Crystal	Space group	System	Theory	Remark	Substitution energy [eV]
RbKAuSb	P21/m	Ba substituting for Rb, 1 in 8	MACE-MPA-0 (machine-learned potential)	-	-0.5
inverse perovskite Ba3PbO	Pm-3m	As substituting for Pb, 1 in 7	vdW-DF	doubtful: it includes the strain energy of another functional's geometry	-0.5
Fe3Ir	P4/mmm	Ni substituting for Ir, 1 in 8	PET-OMat-S (machine-learned potential)	-	0.3
Pd2B	No. 58	W_Pd center, sublattice concentration 1/16	HSE06	-	2.6